Computed values

Ba2HfTe4 (I4/mmm) / RPBE / formation energy from the elements -1.36 eV/atom
orthorhombic BaAl₂HfO₆ (Imm2) / revPBE (remark: doubtful: it includes the strain energy of another functional's geometry) / formation energy from the elements -2.83 eV/atom
NiAs-type MnSe (P63/mmc), +2% biaxial strain in the (0001) plane / DFT (PBE) / maximum local spin moment 3.974 μ_B / energy difference ΔE with respect to the unstrained lattice 4.382 meV/atom / average in-plane normal stress (+ tensile, − compressive) 2.114 GPa
rhombohedral WO₃ (R-3c) / DFT (PBE) (remark: without LO-TO splitting) / highest phonon wavenumber at q = 0 (without LO–TO splitting) 1035 1/cm
Al3InN4 (I4/mmm), -1.2% uniaxial strain along [001] / HSE06@PBE / theoretical electronic band gap 3.60 eV
tetragonal SnTi₃S₈ (P-4) / BLYP (remark: doubtful: it relaxed to a cell whose proportions differ from the given one's by over 8%) / directional harmonic mean hole mass ⟨1/mh*⟩⁻¹ 2.375 m0
cubic perovskite GeTiO₃ / RPBE / theoretical electronic band gap 2.19 eV
orthorhombic ordered Sc₀.₅In₀.₅N (Pna2₁) / PET-OMAD-S (machine-learned potential) / average volume per atom 14.8 A^3/atom
rhombohedral ordered Cd₀.₆Hg₀.₄S₀.₆Se₀.₄ (R3m) / DFT (PBE) / a 4.285 Å / c 52.49 Å / ρ_calc 5.924 g/cm³ / mean nearest-neighbour distance 2.599 Å / shortest S–neighbor distance in the first coordination shell 2.565 Å / longest S bond length in the first coordination shell 2.609 Å
trigonal ordered HgSe₀.₂₅Te₀.₇₅ (P3m1) / SevenNet-l3i5 (machine-learned potential) / average volume per atom 35.5 A^3/atom
monoclinic PtNi₃GeSi₃ (Pm), +2.4% biaxial strain in the (010) plane / DFT (PBEsol) / longest Ge bond length in the first coordination shell 2.597 Å / out-of-plane strain ε⊥ for the (010) orientation -3.347 %
IrCo2 (P-3m1) / DFT (PBEsol) / a 2.610 Å / c 12.13 Å / ρ_calc 14.40 g/cm³ / mean nearest-neighbour distance 2.465 Å / shortest Ir–neighbor distance in the first coordination shell 2.560 Å / longest Ir bond length in the first coordination shell 2.732 Å
Ga2AlInO6 (R3), -1% biaxial strain in the (0001) plane / HSE06@PBE / theoretical direct band gap 4.223 eV
ordered ZrSnS₀.₅Se₃.₅, 2D form / DFT (PBE) / average DOS within approximately ±0.2 eV of the Fermi level 0.194 states/eV per atom
tetragonal CuIn₂AsS₂ (I-4m2) / LAK (remark: doubtful: the gap is so narrow that the bands may be inverted) / directional harmonic mean hole mass ⟨1/mh*⟩⁻¹ 0.189 m0
Si6GeC5 (P31m), +3% uniaxial strain along [11-20], other dimensions held / DFT (PBE) / effective mass of electrons 0.32 m0